First-principles data

Calculations on Gd4Te7 (space group P-42m) with r2SCAN meta-GGA yield a bulk modulus B0 of 57 GPa.
Calculations on NbRuSi (space group Ima2) with r2SCAN meta-GGA yield a bulk modulus B0 of 243 GPa.